| crystal | system | theory | remark | core-level Ru 3d5/2 binding energy (from the Fermi level, calibrated to one measured line) [eV] | core-level Ru 3d5/2 binding-energy shift (relative to the substrate's own line) [eV] |
|---|---|---|---|---|---|
| bare Ru(0001) | surface Ru atom (bonded to 9 Ru, and to Mo of the adsorbate; 0.1 Å above the adsorbate-free surface's top heavy atom) beside the adsorbed product of the step MoF6 → MoF5* + F*, coverage 0.99 per nm² | RPBE ΔSCF on r2SCAN+rVV10 geometries | its lab check passed, but had no case like this; the product may have lower forms | 279.94 | -0.06 |